First-principles data

zinc-blende InAs (space group F-43m), Re on In's site
functional: DD-RSH-CAM
remark: spin-orbit coupling matters here, and is left out; less sure for a partly filled d or f shell; a charge may not be stable; this method missed its lab check
transition level above valence band (+2/+1): 0.11 eV
transition level below conduction band (+2/+1): 0.42 eV

α-AlF$_{3}$ (space group R-3c, #167), $\mathrm{Ru_{i}}$
functional: G₀W₀@r2SCAN + r2SCAN relaxation energies
remark: a lower state may be missing; less sure for a partly filled d or f shell; the host's gap may be too narrow; not converged with the cell's size; not checked against measurements
transition level above valence band (0/-1): 10.16 eV
transition level above valence band (-1/-2): 12.04 eV

O on an outer site of N in free-standing monolayer MoSi2N4
functional: HSE06
remark: a shallow level, mostly set by the cell's size; depends on the cell's size; such values missed their lab check
transition level above valence band (+1/0): 1.85 eV
transition level below conduction band (+1/0): 0.43 eV
transition level relative to the vacuum level (+1/0): -3.94 eV

zinc-blende AlP (space group F-43m), interstitial Si
functional: HSE06
remark: a lower state may be missing; the guest may have taken a host atom's site; this method missed its lab check
transition level above valence band (+4/+2): 0.59 eV
transition level below conduction band (+4/+2): 1.69 eV

monoclinic ZrO2 (space group P21/c), Si on O's site, on the 4e site with 3 Zr + 1 O neighbours at a mean 2.21 Å
functional: r2SCAN with HSE06 band edges
remark: the host's gap may be too narrow
transition level above valence band (+2/0): 4.18 eV
transition level below conduction band (+2/0): 1.03 eV

theta-Al$_{2}$O$_{3}$ (space group C2/m, #12), $\mathrm{V_{Al}}$, lowest-energy configuration for each charge state
functional: r2SCAN
remark: not checked against measurements
transition level above valence band (-1/-2): 1.12 eV
pressure coefficient of the transition level's height above the valence band (-1/-2): 7 meV/GPa
pressure coefficient of the transition level's depth below the conduction band (-1/-2): 38 meV/GPa

corundum-type Ga$_{2}$O$_{3}$, $\mathrm{Cu_{Ga}}$
functional: HSE06
remark: less sure for a partly filled d or f shell; a charge may not be stable; the host's gap may be too narrow; this method missed its lab check
transition level above valence band (+1/0): 0.40 eV
transition level below conduction band (+1/0): 4.23 eV
transition level above valence band (-1/-2): 4.49 eV
transition level below conduction band (-1/-2): 0.15 eV

β-Si$_{3}$N$_{4}$, $\mathrm{Ti_{i}}$
functional: DD-RSH-CAM
remark: a lower state may be missing; less sure for a partly filled d or f shell; this method missed its lab check
transition level above valence band (+2/+1): 3.71 eV
transition level below conduction band (+2/+1): 3.17 eV
transition level above valence band (+1/0): 6.02 eV
transition level below conduction band (+1/0): 0.86 eV

α-GaN, $\mathrm{V_{N}}$, μ$_{tot}$(q = +1) = 0 μB, μ$_{tot}$(q = 0) = 1 μB
functional: DD-r2SCAN
transition level above valence band (+1/0): 3.30 eV
transition level below conduction band (+1/0): 0.39 eV

molybdenite (MoS$_{2}$) (space group P6$_{3}$/mmc, #194), $\mathrm{Ti_{Mo}}$
functional: DD-RSH-CAM
remark: not converged with the cell's size; less sure for a partly filled d or f shell; this method missed its lab check
transition level above valence band (0/-1): 0.27 eV
transition level below conduction band (0/-1): 1.19 eV

wurtzite AlN (space group P6$_{3}$mc, #186), $\mathrm{Li_{Al}}$-$\mathrm{B_{Al}}$ pair, lowest-energy configuration for each charge state
functional: DD-r2SCAN
remark: not checked against measurements
transition level above valence band (-1/-2): 2.61 eV
pressure coefficient of the transition level's height above the valence band (-1/-2): -1 meV/GPa
pressure coefficient of the transition level's depth below the conduction band (-1/-2): 45 meV/GPa

WO$_{3}$ (space group P2$_{1}$/c, #14), $\mathrm{Ru_{W}}$
functional: HSE06
remark: less sure for a partly filled d or f shell; a charge may not be stable; the host's gap is unsure
transition level above valence band (+2/+1): 0.72 eV
transition level below conduction band (+2/+1): 2.40 eV
transition level above valence band (+1/0): 0.95 eV
transition level below conduction band (+1/0): 2.17 eV

freestanding 1T-PtSe$_{2}$ monolayer with one Pt vacancy
functional: r2SCAN+rVV10 + SOC
remark: such values missed their lab check
transition level above valence band (0/-1): 1.19 eV
transition level below conduction band (0/-1): 0.21 eV
transition level relative to the vacuum level (0/-1): -4.56 eV

rhombohedral BaTiO$_{3}$, $\mathrm{Al_{i}}$
functional: r2SCAN with HSE06 band edges + a polaron self-interaction correction
remark: a lower state may be missing; the host's gap is unsure
transition level above valence band (+3/+2): 3.39 eV
transition level below conduction band (+3/+2): 0.56 eV

argutite (GeO$_{2}$), $\mathrm{B_{O}}$
functional: r2SCAN with HSE06 band edges
remark: an unsure finite-size correction; a charge may not be stable; the host's gap may be too narrow; the carriers probably lie mostly on the host's atoms
transition level above valence band (+5/+4): 1.79 eV
transition level below conduction band (+5/+4): 1.97 eV
transition level above valence band (+4/+3): 1.93 eV
transition level below conduction band (+4/+3): 1.83 eV

C (space group Fd-3m, #227), $\mathrm{Hg_{C}}$, lowest-energy configuration for each charge state
functional: DD-r2SCAN
remark: the spin is unsure
transition level above valence band (0/-1): 2.95 eV
pressure coefficient of the transition level's height above the valence band (0/-1): 3 meV/GPa
pressure coefficient of the transition level's depth below the conduction band (0/-1): 2 meV/GPa